Computed values

When HfGe<sub>4</sub>SiN<sub>8</sub> (R3m) is calculated with PBE+rVV10L, the volume is 10.6 Å³ per atom.

When Cd<sub>2</sub>MnB<sub>2</sub>O<sub>6</sub> (P-1) is calculated with DFT-r2SCAN, the net moment is 0.00 μB per atom.

We ran SCAN on K4ZnBi2 (C2221) and found that its calculated smallest direct gap is 0.683 eV.

We ran DFT-PBEsol on Ru<sub>3</sub>Ni (Pmmm) (biaxial ε<sub>∥</sub> = +2%, (001) plane) and found that its volume is 13.0 Å³ per atom.

When InPO4 (Pnma) (+1.2% uniaxial strain along [010]) is calculated with DFT-r2SCAN, the energy relative to the unstrained cell is 0.614 meV/atom and the uniaxial stress, positive in tension is 1.637 GPa.

We ran PET-OMAD-S (machine-learned potential) on IrCuAl2 (Cmme) (+2.4% biaxial strain in the (010) plane) and found that its energy relative to the unstrained cell is 15.87 meV/atom and its mean in-plane stress, positive in tension is 7.763 GPa.

When LaLuY2O6 (P3m1) is calculated with DFT-PBE, the lattice constant a is 3.718 Å, the lattice constant c is 11.86 Å, the density is 6.877 g/cm³ and the mean distance to the nearest neighbour is 2.305 Å.

When GaAl<sub>2</sub>P<sub>3</sub> (P3m1) (using the GaAl<sub>2</sub>As<sub>3</sub> cell parameters) is calculated with revPBE+D3(BJ), the mean electron mass is 0.14 electron masses.

When Hf<sub>2</sub>TiWSi<sub>8</sub> (C222) is calculated with DFT-PBEsol, the density of states within about 0.4 eV of the Fermi level is 0.305 states/eV per atom.

When V2HfMoSe8 (Cmmm) is calculated with DFT-PBE, the density of states within about 0.4 eV of the Fermi level is 0.678 states/eV per atom, the spin polarisation near the Fermi level is 28.71 % and the largest spin moment on one atom is 1.311 μB.

When V<sub>2</sub>Te<sub>3</sub> (R-3) (biaxial ε<sub>∥</sub> = +2%, (0001) plane) is calculated with DFT-PBEsol, the net moment is 0.81 μB per atom.

We ran DFT-PBE on Y<sub>3</sub>Sc<sub>2</sub>GaN<sub>6</sub> (Cm) (remark: doubtful: it includes the strain energy of another functional's geometry) and found that its energy of formation is -1.41 eV per atom.

When Ba<sub>3</sub>ZrSn<sub>2</sub>O<sub>9</sub> (P4/mmm) (under biaxial strain of +2.4% in the (001) plane, other dimensions fixed) is calculated with DFT-PBE, the calculated smallest direct gap is 1.162 eV.

We ran PBE+D3(BJ) on Ta3NbS7Se (P3m1) (+3% biaxial strain in the (0001) plane) and found that its volume is 19.6 Å³ per atom.

When MgZn<sub>2</sub>O<sub>3</sub> (P3m1) (biaxial ε<sub>∥</sub> = +1.5%, (10-10) plane) is calculated with DFT (LDA), the volume is 11.7 Å³ per atom.

When Cu<sub>4</sub>NH (P-43m) (biaxial ε<sub>∥</sub> = +2.4%, (001) plane) is calculated with PBE+D3(BJ), the calculated band gap is 0.00 eV.